1. cubic zinc-blende GaN with 12.5% of the cations substituted by Mg and 12.5% by Ge, cell and ions relaxed to zero stress, single Ga₃₆Mg₆Ge₆N₄₈ SQS cell: r2SCAN+rVV10 (remark: not checked against measurements) a lattice parameter 4.504 Å
2. Ca-doped InP (F-43m, 3.1×10²⁰ cm⁻³, 1.56% of In sites substituted), neutral dopants in a periodic supercell, lattice constants fixed at the undoped r2SCAN+rVV10 values, without SOC: r2SCAN meta-GGA (remark: not checked against measurements) band velocity at E_F normalised to the undoped value after correction for band folding by the dopant array 0.86, unfolded-band spectral weight at k_F 89 %, site-projected band weight on Ca (Fermi surface) 1.6 %, site-projected band weight at the Fermi surface (replaced atom, before doping) 0.4 %